With DFT-r2SCAN, we obtain for W-site Ge in amorphous Ru46W28N26 (averaged over sites) (remark: not checked against measurements; a learned potential made the glass; some hops end in hardly any well; only 2 sites gave a value; sites were chosen for an easy hop of the host's atom) a barrier to hop into a neighbouring W vacancy of 0.55 eV.

Calculations on W-site Li in amorphous W39Si23N38 (averaged over sites) with PBEsol on r2SCAN geometries (remark: not checked against measurements; a learned potential made the glass; sites were chosen for an easy hop of the host's atom) yield a barrier to hop into a neighbouring W vacancy of 0.25 eV.

With RPBE on r2SCAN geometries, we obtain for W-site P in amorphous Ru46W28N26 (averaged over sites) (remark: not checked against measurements; a learned potential made the glass; only 2 sites gave a value; sites were chosen for an easy hop of the host's atom) a barrier to hop into a neighbouring W vacancy of 1.57 eV.

Calculations on W-site Ga in amorphous W39Si23N38 (averaged over sites) with PBEsol on r2SCAN geometries (remark: not checked against measurements; a learned potential made the glass; some hops don't start from their lowest state; some hops end in hardly any well; sites were chosen for an easy hop of the host's atom) yield a barrier to hop into a neighbouring W vacancy of 0.36 eV and an activation energy of the vacancy hop relative to W's own (barrier difference less binding) of -1.44 eV.